Calculated properties

Calculations on the point defect V$_{Cu}^{×}$ in SrCu$_{3}$O$_{4}$ in Pm-3n (32-atom simulation cell, with respect to the elemental phases) with DFT (PBEsol) yield a formation energy of 0.88 eV.